Simulation summary

Formula  Symmetry  Case  Functional  Remark  Result  experiment
Cd2HgS3  P3m1  -  PBEsol  -  V/N 24.9 Å3/atom  -
HfZrTi2O8  Pmm2  phosphorus on the oxygen site (PO) (site 4 of 8), 1 of 16 replaced  PBEsol  doubtful: it includes the strain energy of another functional's geometry  substitutional energy 8.43 eV  -
Cd2SeS  P-4m2  neutral sulfur-on-selenium antisite (SSe) (site 1 of 2), supercell size: 24 atoms, reference: pure elements  MACE-MPA-0 (machine-learned potential)  -  E_form -0.01 eV  -
NiSi2  Fm-3m  In substituting for Si, 1 in 16  PBEsol  doubtful: it includes the strain energy of another functional's geometry  substitutional energy 1.10 eV  -
CoTi  Pm-3m  (110) surface, 12.5 Å film  RPBE  doubtful  spin polarization near the Fermi level 28.11 %; maximum site-projected spin moment 0.769 μB  -
GaAl3As4  Pm  -  r²SCAN  -  formation energy from the elements -0.58 eV/atom  -
rocksalt zirconium(IV) carbide  Fm-3m  -  PBEsol  -  Poisson's ratio (Voigt–Reuss–Hill average) 0.210; polycrystalline longitudinal sound velocity 8.309 km s⁻¹; vt (polycrystal) 5.035 km s⁻¹; Debye temperature from elastic wave velocities 709.7 K  Poisson's ratio 0.191, longitudinal speed of sound 8.24 km/s (298 K), Debye temperature 649 K (calorimetric, per gram-atom basis, average or preferred value, low-temperature heat capacity)
rhombohedral molybdenum diboride  -  oxygen on the boron site (OB) (site 1 of 2), 1 of 16 replaced  PBE  -  N(E) within ~0.4 eV of EF 0.322 states/eV per atom  -
indium metal (In)  -  thin (110)-oriented layer, ca. 15 Å thick  PBEsol  -  WF 3.94 eV  -
Sn3Si2Ge3  Cm  -  r²SCAN  -  average distance d_avg from Ge to the 4 nearest atoms 2.558 Å; average distance d_avg from Si to the 4 nearest atoms 2.522 Å  -
In2GaSe2S  Cm  two-dimensional (2D) nanosheet, 1-layer-thick film  PBE+D3  -  calculated min. direct gap 1.768 eV  -
Ga2AlSb3  C2221  (110)-oriented surface, thickness t = 5.8 Å  PBEsol  -  surface energy per unit area 0.70 J/m2  -